{"formula": "CrNaCs2Cl6", "sg": "Fm-3m", "xc": "r2SCAN+U+rVV10", "volume [Å3/atom]": 26.6}
{"formula": "Os3ReTh2", "sg": "Cmcm", "xc": "r2SCAN", "compression modulus [GPa]": 215}
{"formula": "IrPbBa2O6", "sg": "C2/m", "xc": "r2SCAN", "ρ [g/cm^3]": 8.03, "decomposition energy (negative if stable) [meV per atom]": 32, "E_coh [eV atom⁻¹]": 4.98}
{"formula": "Fe3TaB2", "sg": "P6/mmm", "xc": "r2SCAN", "compression modulus [GPa]": 227}